Task: estimate the r2SCAN+rVV10 result for (0001)-oriented wurtzite GaN between short-circuited nitrogen-terminated TiN(111) electrodes (single-domain film of 8 cation layers, sharp interfaces, rocksalt TiN electrodes strained to the film lattice) (remark: not checked against measurements; the electrode is strained by up to 6.6%; an electrode reconstructed).
Answer: out-of-plane polarization in the film's middle as a share of the bulk's 100 %

Task: estimate the r2SCAN+rVV10 result for a wurtzite Al0.67Sc0.33N(0001) film sandwiched between two Ir(110) electrodes under short-circuit boundary conditions (8 cation layers, ordered zigzag chains of the minority cation, mismatch taken up by straining the fcc Ir, abrupt interfaces, no domain walls) (remark: not checked against measurements).
Answer: out-of-plane polarization in the film's middle as a share of the bulk's 96 %

Q: What does r2SCAN+rVV10 give for a shorted GaN thin-film capacitor (wurtzite structure, (0001) orientation) with ZrB2(0001) electrodes terminated by zirconium (single-domain film of 8 cation layers, abrupt interfaces, AlB2-type ZrB2 coherently strained to the film) (remark: not checked against measurements; carriers spilled into the film in r2SCAN+rVV10, so barriers and fields reflect a pinned band edge, not the interface)?
A: The out-of-plane polarization in the film's middle as a share of the bulk's is 103 %.

Task: estimate the r2SCAN+rVV10 result for a shorted capacitor of tetragonal (P4mm) PbTiO3 (001) between Rh-ended RhAl(001) electrodes (17 cation planes thick, ending in PbO, CsCl-type RhAl strained to fit the film, abrupt single-domain model) (remark: not checked against measurements; the electrode is strained by up to 7.8%).
Answer: out-of-plane polarization in the film's middle as a share of the bulk's 97 %

Task: estimate the r2SCAN+rVV10 result for a wurtzite AlN(0001) capacitor with Re(0001) electrodes under short-circuit boundary conditions (8 cation planes thick, hcp Re strained to fit the film, abrupt single-domain model) (remark: not checked against measurements).
Answer: out-of-plane polarization in the film's middle as a share of the bulk's 100 %

Q: What does r2SCAN+rVV10 give for a wurtzite Al0.67Sc0.33N(0001) capacitor with Hf(0001) electrodes under short-circuit boundary conditions (thickness: 8 cation planes, alloy ordering: zigzag chains of the minority cation, electrodes: hcp Hf strained to the film, domain state: single) (remark: not checked against measurements; an interface reacted; a band edge is near the Fermi level in r2SCAN+rVV10, so carriers may spill into the film)?
A: The out-of-plane polarization in the film's middle as a share of the bulk's is 102 %.

Task: estimate the r2SCAN+rVV10 result for a short-circuited Ru(0001)/Hf0.5Zr0.5O2(111)/Ru(0001) capacitor with a polar Pca2_1 film (6 cation planes thick, ordered alloy, hcp Ru strained to fit the film, abrupt single-domain model, polarization counted from cubic fluorite, with Si in place of all the outermost cations at its top interface, polarized away from the top interface) (remark: not checked against measurements; the film became distorted at an interface).
Answer: out-of-plane polarization in the film's middle as a share of the bulk's 112 %

Q: What does r2SCAN+rVV10 give for a wurtzite Al0.75Sc0.25N(0001) capacitor with Co(0001) electrodes under short-circuit boundary conditions (monodomain film with 8 cation planes and abrupt contacts, chemically ordered with the minority cation in zigzag chains, lattice mismatch taken up by straining the hcp Co) (remark: not checked against measurements; an electrode reconstructed)?
A: The out-of-plane polarization in the film's middle as a share of the bulk's is 101 %.

Q: What does r2SCAN+rVV10 give for (0001)-oriented wurtzite GaN between short-circuited niobium-terminated NbN(111) electrodes (single-domain model, film thickness of 8 cation planes, NbN (rock salt) epitaxially strained to the film) (remark: not checked against measurements; an interface reacted; a band edge is near the Fermi level in r2SCAN+rVV10, so carriers may spill into the film)?
A: The out-of-plane polarization in the film's middle as a share of the bulk's is 99 %.

Q: What does r2SCAN+rVV10 give for a wurtzite AlN(0001) film sandwiched between two W(110) electrodes under short-circuit boundary conditions (10-cation-layer monodomain film, abrupt interfaces, body-centered cubic tungsten strained to match) (remark: not checked against measurements)?
A: The out-of-plane polarization in the film's middle as a share of the bulk's is 101 %.

Task: estimate the r2SCAN+rVV10 result for a wurtzite Al0.67Sc0.33N(0001) film sandwiched between two Pt(111) electrodes under short-circuit boundary conditions (16 cation layers, ordered zigzag chains of the minority cation, mismatch taken up by straining the fcc Pt, abrupt interfaces, no domain walls) (remark: not checked against measurements).
Answer: out-of-plane polarization in the film's middle as a share of the bulk's 101 %

Task: estimate the r2SCAN+rVV10 result for a shorted capacitor of wurtzite Al0.67Sc0.33N (0001) between Al(111) electrodes (8 cation planes thick, ordered alloy with zigzag chains of the rarer cation, fcc Al strained to fit the film, abrupt single-domain model, with 1/3 F added for each outermost cation at its top interface, polarized away from the top interface) (remark: not checked against measurements; an electrode reconstructed).
Answer: out-of-plane polarization in the film's middle as a share of the bulk's 96 %

Q: What does r2SCAN+rVV10 give for a shorted capacitor of polar (Pca21) HfO2 (111) between Mo-ended MoN(0001) electrodes (6 cation planes thick, NiAs-type MoN strained to fit the film, abrupt single-domain model, polarization counted from cubic fluorite) (remark: not checked against measurements; the electrode is strained by up to 5.9%)?
A: The out-of-plane polarization in the film's middle as a share of the bulk's is 98 %.

Q: What does r2SCAN+rVV10 give for a shorted capacitor of wurtzite GaN (0001) between Pd(111) electrodes (8 cation planes thick, fcc Pd strained to fit the film, abrupt single-domain model) (remark: not checked against measurements)?
A: The out-of-plane polarization in the film's middle as a share of the bulk's is 100 %.